anatase titanium dioxide (I41/amd, #141) (+1.6% (100) biaxial strain) was studied in Buckingham (force field), where its energy relative to the unstrained structure equals 6.720 meV per atom and its avg. in-plane stress (+ = tension) equals 5.693 GPa.
Within EAM (force field), TiCu (P4/nmm) (-4.5% biaxial strain in the (001) plane, other dimensions held) is found to have an energy relative to the unstrained structure of 45.93 meV per atom and an avg. in-plane stress (+ = tension) of -12.21 GPa.
beta-silicon nitride ((0001) biaxial strain, ε∥ = +1.5%, ε⊥ = 0) was studied in GFN1-xTB (tight binding), where its energy relative to the unstrained structure equals 7.398 meV per atom and its avg. in-plane stress (+ = tension) equals 6.758 GPa.
Ga5In2N7 (I-4m2, #119) (-0.8% (001) biaxial strain) was studied in DFT (PBEsol), where its energy relative to the unstrained structure equals 1.158 meV per atom and its avg. in-plane stress (+ = tension) equals -1.780 GPa.
Within SevenNet-l3i5 (machine-learned potential), B2 RuTi (Pm-3m, #221) (+0.8% (110) biaxial strain) is found to have an energy relative to the unstrained structure of 1.641 meV per atom and an avg. in-plane stress (+ = tension) of 2.222 GPa.
GeSi2O6 (C222) (+1% uniaxial strain along [010]) was studied in rigid-ion Morse (force field), where its energy relative to the unstrained structure equals 0.496 meV per atom and its uniaxial stress (tension positive) equals 1.074 GPa.
LiLaTiO4 (P4/nmm) (-1.5% biaxial strain in the (001) plane) was studied in DFT (PBE), where its energy relative to the unstrained structure equals 2.581 meV per atom and its avg. in-plane stress (+ = tension) equals -2.190 GPa.
O6Pb2SnTi (P4mm, #99) (ε_[100] = -3%, uniaxial) was studied in PET-OMAD-S (machine-learned potential), where its energy relative to the unstrained structure equals 7.333 meV per atom and its uniaxial stress (tension positive) equals -5.888 GPa.